* aqueous [NbOF2(OH)2(H2O)]⁻ ion, octahedral, singlet: B3LYP-D4/C-PCM with 12 explicit outer waters average Nb–F bond length 2.006 Å, average Nb–O(oxo) bond length 1.750 Å, mean Nb–OH bond distance 1.982 Å, mean Nb–O(water) bond distance 2.370 Å, number of solute–H···OH₂ hydrogen bonds to the outer waters 4, number of solute–outer water hydrogen bonds with the solute as acceptor 6
* the gas-phase reaction Al(C2H5)2Br → Al(C2H5)(CH2)Br + CH3: a collision-limit estimate on ωB97M(2)//PBE0-D3(BJ) with Lindemann falloff (remark: not checked against measurements) decadic logarithm of the maximum rate coefficient in s⁻¹ at 300 °C in 100 Pa of N2 -12.7